Simulation summary

ferroelectric orthorhombic HfO<sub>2</sub>, Zr-on-Hf substitution neighboring a native O interstitial, charge +1, spin 1/2, about C1 symmetry, nucleus: Zr with 8 O at 2.05 to 2.30 Å, part of the defect, 2.2 Å from the atom with the most spin by r²SCAN on HSE06 geometries (remark: this charge is never the stable one; the electron may be partly the host's own; the isotropic part lacks core polarization; in a test radical the isotropic part was over 25% off the all-electron value) -> axial ⁹¹Zr hyperfine coupling b (A∥ = a + 2b) 0.40 MHz
amorphous Zr2Al2O7, reaction Zr-O + HBr → Zr-Br + H-O of one molecule with one Zr-O bond, at one 2.15 Å bond picked for a low transition state, with the attacked Zr bonded to 7 O, and the leaving O to 2 Al and 1 Zr at angles of 103° and 129° to the bond by PBE0-D3(BJ) on r²SCAN+rVV10 geometries (remark: a learned potential made the glass; the molecule splits at another bond first; the attacked bond doesn't fully break) -> calculated gap of the cell at Γ (in the product) 5.49 eV
p(2×1)-O/W(110) (0.5 ML, threefold hollow), Cl atom (bonded to 3 W of the surface) of the adsorbed product of the step TiCl4 → TiCl3* + Cl*, coverage = 0.88/nm2 by r²SCAN ΔSCF on r²SCAN+rVV10 geometries (remark: its lab check passed, but had no case like this; the product may have lower forms) -> core-level Cl 2p3/2 binding energy (from the Fermi level, calibrated to one measured line) 199.05 eV
substitutional indium on an zirconium site in a-Zr<sub>41</sub>Si<sub>11</sub>N<sub>48</sub>, averaged over sites by DFT-r2SCAN (remark: a learned potential made the glass) -> Bader charge of In 1.40 e, Bader volume of In 14.8 Å³, magnetic moment of In 0 μB, distance from In to its nearest atom 2.16 Å
Si DB backed by three O atoms near the Si(110)/SiO<sub>2</sub> interface, 4.3 Å into the amorphous SiO2 from interface 2, total charge 0, reaction: Si-H + H′2 → Si-H′ + HH′ by DFT-r2SCAN (remark: one path at one site in one model; only H's modes are counted; the same calculation in HSE06 missed its lab check) -> zero-point correction to the forward barrier (with hydrogen) 0.018 eV, zero-point correction to the forward barrier (with deuterium) 0.013 eV, zero-point correction to the reverse barrier (with hydrogen) 0.017 eV, zero-point correction to the reverse barrier (with deuterium) 0.012 eV, zero-point correction to the reaction energy (with hydrogen) 0.001 eV, zero-point correction to the reaction energy (with deuterium) 0.001 eV
clean (100) face of germanium with p(2×2)-ordered buckled dimers, band of the antisymmetric C-H stretch of CH3 bonded to N (the lower in wavenumber of 2 such; 2 modes per cell) at the reacting site after the step Hf(NMe2)4 → Hf(NMe2)3* + NMe2*, 1.3 nm² supercell by r²SCAN+rVV10 (remark: the product may have lower forms) -> harmonic wavenumber (intensity-weighted mean) 3002 cm-1, anharmonic wavenumber (Morse estimate) 2872 cm-1, harmonic wavenumber with D in place of H 2224 cm-1
GaN(10-10) terminated by one OH per surface Ga atom and one H per surface N atom, recoil ejection of OH from the surface, 5.243 eV center-of-mass recoil of OH along the outward normal, with its O atom 0.48 Å below the highest atom and 1 O-Ga bond to the substrate, cell area 0.99 nm², T = 0 K, one trajectory by r²SCAN molecular dynamics -> largest displacement in the slab (as the OH comes clear) 0.46 Å
clean Pd(111), N atom (in H3N2; bonded to H and N, and to Pd of the surface) of the adsorbed product of the step N2H4 → NHNH2* + H* (N2H4 dissociates at a bond to H), coverage = 0.95/nm2 by PBEsol ΔSCF on r²SCAN+rVV10 geometries (remark: the product may have lower forms) -> core-level N 1s binding energy (from the Fermi level, calibrated to one measured line) 398.17 eV
interstitial H in amorphous In-W-Zn oxide (In:W:Zn = 3:1:2), 155-atom sample no. 3 by HSE06 (relaxed in HSE06) + transition-state theory with r²SCAN prefactors (remark: a learned potential made the glass; the activation energy is too high, to judge by measurements on In-Ga-Zn oxides) -> log10 of the defect's diffusivity in cm²/s (at 100 °C, Fermi level at the conduction band minimum, with trapping at charge -1) -18.1, log10 of the defect's diffusivity in cm²/s (at 200 °C, Fermi level at the conduction band minimum, with trapping at charge -1) -14.6, log10 of the defect's diffusivity in cm²/s (at 300 °C, Fermi level at the conduction band minimum, with trapping at charge -1) -12.3, log10 of the defect's diffusivity in cm²/s (at 400 °C, Fermi level at the conduction band minimum, with trapping at charge -1) -10.7
the gas-phase ion-pair formation e⁻ + SnF4(AsH3) → SnF3(AsH3)⁺ + F⁻ + e⁻ by CCSD(T)//ωB97X-D3(BJ) (remark: not checked against measurements) -> thermochemical threshold energy at 0 K 9.05 eV
polar Pca2₁ phase of HfO<sub>2</sub> with 3.12 cat.% Sc and 3.12 cat.% V, zero stress, single Hf<sub>30</sub>ScVO<sub>64</sub> SQS, homogeneous polarization switching via Pbcm, O ions crossing the cation planes by r²SCAN+rVV10 (remark: this method missed its lab check; real films switch at far lower fields) -> intrinsic coercive field from the path's steepest slope (forward) 16.0 MV/cm, intrinsic coercive field from the path's steepest slope (backward) 15.9 MV/cm
3C-GaP, N-on-P substitution neighboring a P monovacancy, charge +1, C1 symmetry, local vibrational mode: the highest of 3, mainly a stretch of Ga-N by RPBE at r²SCAN's lattice -> harmonic wavenumber (64-site cell, one k-point) 541 cm-1